DFT results

We ran r²SCAN on Be13C5N2 [I-4m2, no. 119] and found that its theoretical density is 2.52 g/cc, its E_hull (compound itself excluded from the hull) is 52 meV atom⁻¹ and its atomization energy per atom is 5.32 eV atom⁻¹. We ran r²SCAN on Ir5Cs2O10 [C2/m, no. 12] and found that its V/N is 13.4 A^3/atom. When SnNiSm [Pnma, no. 62] is calculated with r²SCAN, the V/N is 21.1 A^3/atom. We ran TDDFT on the F centre (PBE0, in an embedded cluster) on Mg2Na2OS2 [I4/mmm, no. 139] and found that its average TD-DFT excitation energy of the F-center absorption band is 3.24 eV, its position of the lowest-energy component of the F-center band from time-dependent DFT is 3.18 eV and its F-center band splitting (TDDFT) is 0.09 eV. When interstitial H in CuAlP4 [P41] is calculated with r2SCAN+rVV10, against HSE06's band edges, the donor energy level below the bottom of the conduction band is 0.61 eV, the energy of the defect's acceptor level (E_VBM = 0) is 0.99 eV and the min(E_T − E_V, E_C − E_T) for the deepest defect level is 0.61 eV. We ran r2SCAN+rVV10 on HfSc5N5 [C2/m, no. 12] and found that its formation energy per atom is -2.04 eV atom⁻¹. We ran r²SCAN on PdO2 [P63mc] and found that its net spin moment is 0.00 μB per atom. When MnCo2Al4 [R-3m] is calculated with r²SCAN, the modulus of rigidity is 91 GPa and the Young's modulus is 226 GPa. When Ni3Mg2O6 [C2/m, no. 12] is calculated with r²SCAN, the V/N is 9.6 A^3/atom. When BiAlAgY4Ca [P4/mbm, no. 127] is calculated with r²SCAN, the theoretical density is 5.53 g/cc, the E_hull (compound itself excluded from the hull) is 30 meV atom⁻¹, the atomization energy per atom is 3.92 eV atom⁻¹ and the total density of states (TDOS) at E_F is 0.48 per eV per atom. We ran r²SCAN on forsterite (magnesium orthosilicate) [Pnma, no. 62] and found that its theoretical density is 3.25 g/cc, its E_hull (compound itself excluded from the hull) is -27 meV atom⁻¹ and its atomization energy per atom is 5.85 eV atom⁻¹. As measured, Mg2SiO4 (Pnma) has a density of 3.224 g/cm³ (forsterite, single crystal, 298 K). We ran r²SCAN on AlCo4Fe3 [Im-3m, no. 229] and found that its formation energy per atom is -0.29 eV atom⁻¹. We ran r²SCAN on CdBaO [P4/nmm, no. 129] and found that its net spin moment is 0.00 μB per atom. When MoAs2Se [P-1, no. 2] is calculated with HSE06+D3, the formation energy per atom is -0.34 eV atom⁻¹. When CaHfO3 (calcium hafnate) [R-3, no. 148] is calculated with r²SCAN, the bulk modulus B_0 is 142 GPa. We ran GGA-PBEsol on the (10-10) surface of Zr3Ta2BeGa3 [P63/mcm] and found that its surface energy σ is 2.02 J/m². When the (210) surface of Zn4Ni8Ca [I4/mmm, no. 139] (spin-unpolarized) is calculated with r²SCAN, the surface energy σ is 1.72 J/m². We ran r2SCAN+rVV10 on VAg3S4 [P-43n, no. 218] and found that its formation energy per atom is -0.41 eV atom⁻¹. We ran BEEF-vdW, on RPBE's structures on the (0001) surface of Ti5C4O2 [R-3m, no. 166] (slab: large) and found that its BEEF-vdW hydrogen adsorption energy E_ads is -0.20 eV. When LuTe3 [P21/c] is calculated with r2SCAN+rVV10, the formation energy per atom is -0.86 eV atom⁻¹. When TiBaN2 [P21/c, no. 14] is calculated with r2SCAN+rVV10, the modulus of rigidity is 27 GPa and the Young's modulus is 72 GPa. We ran r²SCAN on Al4NiY [Cmcm, no. 63] and found that its net spin moment is 0.00 μB per atom. When the (110) surface of LaCu3O4 [Pm-3n] is calculated with r²SCAN, the WF is 5.21 eV. When Al11InSb12 [Pmn21, no. 31] is calculated with r2SCAN+rVV10, the V/N is 29.6 A^3/atom.